Calculated properties

Within DFT-PBEsol, Pt substituting for Rh in Heusler Rh2CuSn [Fm-3m] (1 in 16) is found to have an energy of substitution of -0.06 eV.

Within DFT-r2SCAN, In at the Ga position (6-fold site) in BaIr2Ga3 [Cmcm] (1 in 12) is found to have an energy of substitution of 0.65 eV.

W at the Ge position in cubic indium digermanate (1 in 8) was studied in DFT-r2SCAN, where its energy of substitution equals 0.53 eV.

Se substituting for Pd in kotulskite (PdTe) [P63/mmc] (1 in 16) was studied in SevenNet-0 (machine-learned potential), where its energy of substitution equals 1.07 eV.

Within PET-MAD-S 1.6 (machine-learned potential), Ge at the Al position in Ti5Al2C3 MAX phase (1 in 8) is found to have an energy of substitution of -0.41 eV.

Within DFT-r2SCAN, Sr at the La position in LaYIn6 [P4/mmm] (1 in 4) is found to have an energy of substitution of 0.88 eV.

Ge substituting for Sn in CdSn2Te3 [I4/mmm] (1 in 10) was studied in DFT-r2SCAN, where its energy of substitution equals 0.53 eV.

Within BEEF-vdW, Bi substituting for Sn in HfRh6Sn [P4/mmm] (1 in 4) (remark: doubtful: it includes the strain energy of another functional's geometry) is found to have an energy of substitution of 0.90 eV.